Calculated properties

| crystal | space group | theory | density of states at the Fermi level [per eV per atom] |
|---|---|---|---|
| Sr2NiZn3Ge4 | #115 | DFT-r2SCAN | 0.40 |